r²SCAN+rVV10//rev-vdW-DF2 run on the reaction C2* → 2 C* on Al/Co-terminated CoAl(110) precovered with 3.3 I per nm², 0.91 nm² cell (remark: not checked against measurements; the slab's lower magnetic state isn't used) finished: surface reaction energy ΔE, each adsorbate in its own cell = -0.49 eV
r²SCAN+rVV10//rev-vdW-DF2 run on CH2C(C)CH2* dissociation to CH2C(C)CH* + H* on the RuAl(110) surface exposing both Al and Ru (remark: not checked against measurements; the slab's lower magnetic state isn't used) finished: surface reaction energy ΔE, each adsorbate in its own cell = -0.18 eV
r²SCAN+rVV10//rev-vdW-DF2 run on Rh(acac)(CO)2(a) → Rh(acac)(CO)(a) + CO(a) at Rh(100), acac: acetylacetonate (remark: this method puts whole depositions too far uphill) finished: surface reaction energy ΔE, each adsorbate in its own cell = -0.06 eV
r²SCAN+rVV10 run on bare Ir(111), reaction W(CO)6 → W(CO)5* + CO* (dissociative adsorption), 1.02 nm² cell (remark: not checked against measurements) finished: energy of reaction from isolated reactants to product, at the best site identified = -4.11 eV
r²SCAN+rVV10//rev-vdW-DF2 run on Al(CH3)3* + PtF6* → Al(CH3)3F* + PtF5* on Pt(111) (remark: this method puts whole depositions too far uphill; a bond is so stretched that an adsorbate may be little more than its pieces) finished: surface reaction energy ΔE, each adsorbate in its own cell = -2.16 eV
RPBE//rev-vdW-DF2 run on dissociation of adsorbed SiH2Cl2 into adsorbed SiHCl2 and H on the Co-covered, Si-terminated CoSi2(111) surface (5.4 Co nm⁻²), 1.12 nm² of surface per periodic cell (remark: not checked against measurements; an adsorbed state may be short-lived; it may split as it lands) finished: surface reaction energy ΔE, each adsorbate in its own cell = -0.05 eV
r²SCAN+rVV10//rev-vdW-DF2 run on CH3N(CH2)CH3_ads → CH3N(CH2)CH2_ads + H_ads on aluminum-terminated NiAl(100) (remark: not checked against measurements) finished: surface reaction energy ΔE, each adsorbate in its own cell = -0.70 eV
rev-vdW-DF2 run on elementary step Al(CH3)2Cl(ads) + ZrF4(ads) → Al(CH3)2ClF(ads) + ZrF3(ads) on Al-terminated D0_23 ZrAl3(110) (remark: this method puts whole depositions too far uphill) finished: surface reaction energy ΔE, each adsorbate in its own cell = 0.63 eV
optB88-vdW//rev-vdW-DF2 run on reaction Si3H8* → SiH3SiHSiH3* + H* on Si-terminated tetragonal MoSi2(112) precovered with 3.6 (Cp) per nm², 1.65 nm² of surface per periodic cell (remark: not checked against measurements; the layer rearranges into a higher form than its reference, and a lower one may exist; the search may have missed a lower arrangement of the layer) finished: surface reaction energy ΔE, each adsorbate in its own cell = 0.34 eV
rev-vdW-DF2 run on C2H4_ads → CH2CH_ads + H_ads on aluminum-terminated Ni2Al3(10-11) (remark: not checked against measurements) finished: surface reaction energy ΔE, each adsorbate in its own cell = 0.39 eV
r²SCAN+rVV10 run on Mo(110) with a half-monolayer (2×1) array of O adatoms in 3-fold hollow positions, reaction MoO2Cl2 → MoO2Cl* + Cl* (dissociative adsorption), cell cross-section 1.12 nm² parallel to the surface (remark: not checked against measurements; other bonds change too; the path was followed in a higher electronic state) finished: energy change on going from the separated reactants to the product = -2.76 eV
r²SCAN+rVV10//rev-vdW-DF2 run on reaction Al(hfac)Cl* → AlCl* + hfac* on Al/Cu-terminated θ-CuAl2(101), hfac: hexafluoroacetylacetonate (remark: this method puts whole depositions too far uphill; the surface itself rearranges) finished: surface reaction energy ΔE, each adsorbate in its own cell = 0.83 eV
optB88-vdW//rev-vdW-DF2 run on SiH3Cl* dissociation to SiH2Cl* + H* on the Co/Si termination of CoSi(100), Cp-precovered at 1.9 nm⁻², 1.56 nm² of surface per periodic cell (remark: not checked against measurements; it may split as it lands) finished: surface reaction energy ΔE, each adsorbate in its own cell = -0.02 eV